1. amorphous Al₀.₅Nb₀.₅O₂: r2SCAN+rVV10 (remark: a learned potential made the glass) dens. 3.969 g/cm³, Young's modulus 99.6 GPa, average coordination number of the cations 5.04, mean nearest-neighbour bond distance 1.893 Å, formation energy relative to the pure elements -3.00 eV per atom
2. amorphous As₂₀Ge₄₄Te₃₆: r2SCAN with HSE06's shift (remark: a learned potential made the glass; this method failed a lab check: Tauc gap, between like materials) calculated Tauc bandgap Eg 0.438 eV
3. amorphous B₁₃Fe₇₄Sc₁₃: r2SCAN (remark: a learned potential made the glass) dens. 6.492 g/cm³, mean coordination number (MCN) 12.1, mean nearest-neighbour bond distance 2.590 Å, formation energy relative to the pure elements 0.0269 eV per atom
4. amorphous Sn43In33Ga24 oxide: r2SCAN with HSE06's shift (remark: a learned potential made the glass) index of refraction (n) for 633 nm light 2.058
5. amorphous B₀.₄₉Si₀.₂₈La₀.₂₃OxNy (N/(N+O) = 0.07): r2SCAN (remark: a learned potential made the glass) total dielectric constant (electronic + ionic) 8.97
6. amorphous As₁₁Ge₁₂S₃₄.₆Te₄₂.₄: r2SCAN+D3 (remark: a learned potential made the glass) energy of formation (E_form) -0.0367 eV per atom
7. amorphous Al₀.₆₅Si₀.₃₅OxNy (N/(N+O) = 0.48): r2SCAN+rVV10 (remark: a learned potential made the glass) dens. 3.054 g/cm³, Young's modulus 196 GPa, average coordination number of the cations 4.24, mean nearest-neighbour bond distance 1.806 Å, formation energy relative to the pure elements -2.16 eV per atom
8. amorphous Ga42Sn36Zn22 oxide: r2SCAN+rVV10 (remark: a learned potential made the glass) dens. 5.990 g/cm³, Young's modulus 125 GPa, average coordination number of the cations 5.09, mean nearest-neighbour bond distance 1.991 Å, formation energy relative to the pure elements -1.83 eV per atom